First-principles data

formula; case; functional; remark; result
single Pd adatom on freestanding graphene with a four-atom hole (one C and its three neighbours) passivated by one H per rim atom (6 rim atoms); relaxed adsorption geometry; r2SCAN+rVV10; this method missed its lab check; out-of-plane distance from the centre plane of the sheet 0.85 Å
W adatom on free-standing 1H-phase MoS2 monolayer with three missing S columns about a single ring; at the saddle point for penetration through the sheet; r2SCAN+rVV10; -; "out-of-plane distance from the centre plane of the sheet 0.00 Å; Bader partial charge of tungsten 0.11 e; atomic moment of tungsten by Hirshfeld analysis 0.33 Bohr magnetons; net spin moment 0 Bohr magnetons; r_min(W–Mo) 2.31 Å; ΔE_def(sheet) 1.65 eV"
Bi adatom on freestanding O-doped divacancy graphene with 4 O atoms substituted at the vacancy edge; at the saddle point for penetration through the sheet; r2SCAN+rVV10; -; "out-of-plane distance from the centre plane of the sheet 0.05 Å; Bader partial charge of bismuth 1.29 e; atomic moment of bismuth by Hirshfeld analysis 0.40 Bohr magnetons; net spin moment 1 Bohr magnetons; r_min(Bi–C) 2.15 Å; r_min(Bi–O) 2.19 Å"
K adatom on free-standing 1L 1H-MoS2 with a MoS6 nanopore (one Mo and all six S bonded to it absent); relaxed adsorption geometry; r2SCAN+rVV10; this method missed its lab check; out-of-plane distance from the centre plane of the sheet 2.46 Å